compound & system & method & remark & result \\
\hline
bare (111)-oriented rhodium surface & Cl atom (bonded to W, and to 2 Rh of the surface; one of 2 alike) of intact adsorbed WCl5, adsorbed at an areal density of 1.01/nm² & r2SCAN+rVV10 & includes a rearrangement of the slab; may be in another magnetic state; at best metastable, as a reacted form is lower & interatomic distance between bonded Cl and W atoms 2.55 angstrom; closest Cl–Rh contact distance to the surface 2.43 angstrom; distance from Cl to the farthest surface Rh atom bonded to it 2.61 angstrom; height above the topmost non-hydrogen atom of the adsorbate-free surface 2.1 angstrom \\
bare (111)-oriented platinum surface & Cl atom (in Cl4W; bonded to W; one of 3 alike) of the adsorbed product of the step WCl5 → WCl4* + Cl*, adsorbed at an areal density of 0.94/nm² & r2SCAN+rVV10 & the program warned about the relaxation's electronic state; the product may have lower forms & interatomic distance between bonded Cl and W atoms 2.28 angstrom; height above the topmost non-hydrogen atom of the adsorbate-free surface 3.2 angstrom \\